Simulation summary

formula & space group & theory & lowest zone-centre optic mode frequency (negative when imaginary) [1/cm] \\
\hline
BaAgGa3 & I-4m2 & PET-MAD-S 1.6 (machine-learned potential) & 55.52 \\